Simulation summary

Compound & Space group & Method & Average Mo-site bond length (8 nearest neighbors) [Å] \\
\hline
Mo4SeTe7 & Pm & PBE+D3(BJ) & 2.764 \\